Calculated properties

Calculations on the reaction SiH3N(CH3)2(g) + SiH2Cl2(g) → CH3N(CH3)SiH2SiHCl2(g) + H2(g) with transition-state theory with Eckart tunneling on r2SCAN-D4//ωB97X-D3(BJ) (remark: not checked against measurements) yield a log₁₀[k_∞(100 °C)/(cm³ molec⁻¹ s⁻¹)] of -41.7, a log₁₀[k_∞(200 °C)/(cm³ molec⁻¹ s⁻¹)] of -36.2, a log₁₀[k_∞(300 °C)/(cm³ molec⁻¹ s⁻¹)] of -32.5 and a log₁₀[k_∞(400 °C)/(cm³ molec⁻¹ s⁻¹)] of -29.9. Calculations on the gas-phase proton-transfer reaction NbF5 + HI → NbF4I + HF with transition-state theory with Eckart tunneling on CCSD(T)//ωB97X-D3(BJ) (remark: the same calculation in ωB97M-V missed its lab check on rates; its basis overbinds saddles with such heavy atoms, so the barrier is probably too low) yield a log₁₀[k_∞(100 °C)/(cm³ molec⁻¹ s⁻¹)] of -19.0, a log₁₀[k_∞(200 °C)/(cm³ molec⁻¹ s⁻¹)] of -17.7, a log₁₀[k_∞(300 °C)/(cm³ molec⁻¹ s⁻¹)] of -16.8 and a log₁₀[k_∞(400 °C)/(cm³ molec⁻¹ s⁻¹)] of -16.2.